DFT results

formula, system, functional, remark, ΔE_seg relative to the lowest-energy bulk site in RuAl (negative values favor segregation) [eV]
interstitial oxygen impurity at the asymmetric Σ75 (3 -4 0)/(2 -11 10) grain boundary with 52.2° misorientation in RuAl (CsCl structure), "site ranked 41 of 127 from the most stable by a learned potential, 0.75 solute atoms per nm²", GGA-PBEsol, not checked against measurements, -0.47